Simulation summary

At the PBEsol on HSE06 geometries level, the B-Al pair (B_Si–Al_Si) in diamond cubic Si (charge -1, spin 1/2, about C3v symmetry, nucleus: Si with 1 B at 2.04 Å and 3 Si at 2.39 to 2.40 Å, 2.04 Å from the atom with the most spin, mean of 3 alike) (remark: probably depends on the cell's size) shows an atomic spin population (Voronoi partitioning) of 0.015 electrons.